First-principles data

LiSiB (F-43m) by r²SCAN -> net spin moment 0.0 Bohr magnetons per atom
LaNbO4 (I41/amd) by r²SCAN+rVV10 -> net spin moment 0.0 Bohr magnetons per atom